Calculated properties

1. LaYAlGa [I-4m2]: LDA (VWN) (remark: doubtful: it includes the strain energy of another functional's geometry) ΔH_mix relative to LaYAl2 (Fm-3m) and LaYGa2 (Fm-3m) 10.98 meV/atom